DFT results

* Ge2Sb2Se5 (P-3m1), P-3m1 order with 14% unlike pairs: revTPSS (remark: doubtful: it includes the strain energy of another functional's geometry) E − E(P$\bar{3}$m1 order, 29% unlike pairs) 27.56 meV/atom
* Co$_7$Al intermetallic (Fm$\bar{3}$m, No. 225): PBEsol a 7.001 Å, ρ 8.508 g/cm^3, average nearest-neighbor distance ⟨d$_{NN}$⟩ 2.475 Å